## monoclinic YCoMnF₇ [Cc, No. 9]
r2SCAN+U results
net magnetization: 0.00 μ_B/atom